First-principles data

HSE06 run on wurtzite GaN (P63mc), P on N's site next to a vacancy of N, charge 0, spin 1/2, about Cs symmetry, nucleus: Ga with 4 N at 1.94 to 1.95 Å, 3.2 Å from the atom with the most spin, mean of 2 alike (remark: the isotropic part lacks core polarization) finished: smallest-magnitude principal value of the ⁶⁹Ga hyperfine tensor = 41.1 MHz, middle principal value of A(⁶⁹Ga) by magnitude = 41.3 MHz, gallium-69 hyperfine parameter along the principal axis of strongest coupling = 47.7 MHz